Q: What does HSE06 give for S on Si's site with added H near the interface of Si4O5N2 on Si(001) (2.9 Å into the Si from interface 1) (remark: one site in one model; not checked against measurements)?
A: The E_bind (EF at Si VBM, relative to interstitial H at 5.5 Å depth in Si, positive = bound) is 1.13 eV, the BE vs. interstitial H at depth 5.5 Å in Si (EF at Si midgap, positive = bound) is 1.95 eV and the energy released on capture of an interstitial H atom from 5.5 Å inside the Si (EC − EF = 0 in Si) is 1.75 eV.